{"compound": "tetragonal MgLa2Ba", "space_group": "P4mm, No. 99", "method": "r²SCAN", "reflectivity at 450 nm [%]": 60, "reflectivity at 550 nm [%]": 62, "reflectivity at 633 nm [%]": 65, "reflectivity at 650 nm [%]": 64}
{"compound": "hexagonal SnV4C2Sb", "space_group": "P-6m2, No. 187", "method": "r²SCAN", "reflectivity at 450 nm [%]": 44, "reflectivity at 550 nm [%]": 49, "reflectivity at 633 nm [%]": 53, "reflectivity at 650 nm [%]": 53}
{"compound": "rhombohedral Ga4IrRh2La", "space_group": "R-3m, No. 166", "method": "r²SCAN", "reflectivity at 450 nm [%]": 45, "reflectivity at 550 nm [%]": 47, "reflectivity at 633 nm [%]": 46, "reflectivity at 650 nm [%]": 47}
{"compound": "orthorhombic Ga2AgSc", "space_group": "Cmcm, No. 63", "method": "r²SCAN", "reflectivity at 450 nm [%]": 52, "reflectivity at 550 nm [%]": 56, "reflectivity at 633 nm [%]": 56, "reflectivity at 650 nm [%]": 56}
{"compound": "tetragonal AuPd3Zr8", "space_group": "P4/mmm, No. 123", "method": "r²SCAN", "reflectivity at 450 nm [%]": 60, "reflectivity at 550 nm [%]": 60, "reflectivity at 633 nm [%]": 63, "reflectivity at 650 nm [%]": 64}
{"compound": "orthorhombic Au5CuPd", "space_group": "Cmmm, No. 65", "method": "r²SCAN", "reflectivity at 450 nm [%]": 53, "reflectivity at 550 nm [%]": 60, "reflectivity at 633 nm [%]": 63, "reflectivity at 650 nm [%]": 64}
{"compound": "Hf4SnC2S", "space_group": "P-6m2", "method": "r²SCAN", "reflectivity at 450 nm [%]": 44, "reflectivity at 550 nm [%]": 47, "reflectivity at 633 nm [%]": 54, "reflectivity at 650 nm [%]": 54}
{"compound": "orthorhombic GaZn2LaGe", "space_group": "Imm2, No. 44", "method": "r²SCAN", "reflectivity at 450 nm [%]": 59, "reflectivity at 550 nm [%]": 54, "reflectivity at 633 nm [%]": 56, "reflectivity at 650 nm [%]": 56}
{"compound": "orthorhombic Ca2BaSi6", "space_group": "Immm, No. 71", "method": "r²SCAN", "reflectivity at 450 nm [%]": 39, "reflectivity at 550 nm [%]": 41, "reflectivity at 633 nm [%]": 42, "reflectivity at 650 nm [%]": 42}
{"compound": "B2 TlTm", "method": "r²SCAN", "reflectivity at 450 nm [%]": 67, "reflectivity at 550 nm [%]": 63, "reflectivity at 633 nm [%]": 61, "reflectivity at 650 nm [%]": 61}
{"compound": "tetragonal Zn4Cu8Y", "space_group": "I4/mmm, No. 139", "method": "r²SCAN", "reflectivity at 450 nm [%]": 60, "reflectivity at 550 nm [%]": 67, "reflectivity at 633 nm [%]": 79, "reflectivity at 650 nm [%]": 80}
{"compound": "La2PtCu5", "space_group": "Cmcm", "method": "r²SCAN", "reflectivity at 450 nm [%]": 48, "reflectivity at 550 nm [%]": 48, "reflectivity at 633 nm [%]": 58, "reflectivity at 650 nm [%]": 59}
{"compound": "monoclinic SnNiCa", "space_group": "C2/m, No. 12", "method": "r²SCAN", "reflectivity at 450 nm [%]": 38, "reflectivity at 550 nm [%]": 47, "reflectivity at 633 nm [%]": 50, "reflectivity at 650 nm [%]": 51}
{"compound": "tetragonal Ir2CaSiAs", "space_group": "P4/nmm, No. 129", "method": "r²SCAN", "reflectivity at 450 nm [%]": 44, "reflectivity at 550 nm [%]": 53, "reflectivity at 633 nm [%]": 54, "reflectivity at 650 nm [%]": 53}
{"compound": "tetragonal Mn2CrV3", "space_group": "P4/mmm, No. 123", "method": "r²SCAN", "reflectivity at 450 nm [%]": 53, "reflectivity at 550 nm [%]": 49, "reflectivity at 633 nm [%]": 48, "reflectivity at 650 nm [%]": 48}
{"compound": "HfNi3Ga2", "space_group": "P63/mmc", "method": "r²SCAN", "reflectivity at 450 nm [%]": 45, "reflectivity at 550 nm [%]": 49, "reflectivity at 633 nm [%]": 50, "reflectivity at 650 nm [%]": 50}